DFT results

MgTaN2 (R-3m) by PBEsol+SOC -> DOS near EF (about ±0.2 eV) 0.270 states/eV per atom, average electron speed at the Fermi level 6.481 10⁵ m/s
NaS3 (Imm2) by PBEsol -> DOS near EF (about ±0.2 eV) 0.149 states/eV per atom
Ta2NbWC2 (P3m1) by MS-B86bl -> DOS near EF (about ±0.2 eV) 0.314 states/eV per atom
Y6O (P-31m), lattice parameters set to Sc6O values by HSE12 -> DOS near EF (about ±0.2 eV) 0.868 states/eV per atom